Calculated properties

Ba2IrO6(331) (Fm-3m); r²SCAN; γ_surf: 0.41 J/m2